trigonal BiPdTeO$_6$ (P-31c) by DFT-r2SCAN → crystal density 7.42 g/cc
tetragonal Hf$_4$MnRu$_3$ (P4/mmm) by DFT-r2SCAN → number of electrons in occupied 5d states per Hf atom 2.9, DOS-weighted average of E − E$_F$ over occupied Hf 5d states -2.52 eV, number of electrons in occupied 3d states per Mn atom 6.0, DOS-weighted average of E − E$_F$ over occupied Mn 3d states -1.10 eV, number of electrons in occupied 4d states per Ru atom 7.4, DOS-weighted average of E − E$_F$ over occupied Ru 4d states -2.58 eV
hexagonal Pd$_6$SiAs$_2$ (P-62m) by DFT-r2SCAN → EFG V$_{zz}$ (Si) -1.02 ×10²¹ V/m², Si quadrupolar asymmetry parameter η$_Q$ 0.00, EFG V$_{zz}$ (As) 5.30 ×10²¹ V/m², As quadrupolar asymmetry parameter η$_Q$ 0.00, modulus of the arsenic nuclear quadrupole coupling e²Qq/h 39.8 MHz, frequency of the uppermost As NQR line 19.9 MHz
cubic Cs$_2$TeAt$_6$ (Fm-3m) by DFT-HSE06 → theoretical band gap 1.14 eV